Simulation summary

B20 PtAl (uniaxial ε_[001] = -2.4%, ε⊥ = 0) was studied in WC, where its density of states within about 0.2 eV of the Fermi level equals 0.195 states/eV per atom.
the Ba-Mn-Sn compound BaMn2Sn2 [I4/mmm] was studied in HSE, where its density of states within about 0.2 eV of the Fermi level equals 0.123 states/eV per atom and its largest spin moment on one atom equals 4.541 μB.